First-principles data

formula, symmetry, case, measured, method, ρ_ph(300 K) in the ab plane [micro-ohm cm], phonon contribution to the c-axis resistivity at 300 K [micro-ohm cm], dimensionless electron–phonon coupling λ_el-ph, electron mean free path at 300 K [nm]
B2 ScAg, Pm-3m, "+3% uniaxial strain along [001], other dimensions held", -, DFT-r2SCAN, 20.74, 20.94, 0.400, 5.064
Pd, Fm-3m, -1% biaxial strain in the (001) plane, "unstrained Pd (Fm-3m): resistivity 11 μΩ cm (293 K), resistivity 10.8 μΩ cm (bulk value)", DFT-r2SCAN, 9.757, 9.561, 0.408, 7.605